Computed values

formula	case	method	remark	energy of molecular adsorption, with negative values meaning bound [eV]
amorphous SiO2 with 4.1 OH per nm², carrying the product of O-H* + Mo(C6H6)2 → O-Mo(C6H6)(C6H6·H)*	H2 adsorbed, in-plane cell area 1.45 nm²	optB88-vdW//r2SCAN+rVV10	not checked against measurements; one patch of a glass that a learned potential made; the precursor's own reaction is doubtful; the slab has a lower form	-0.11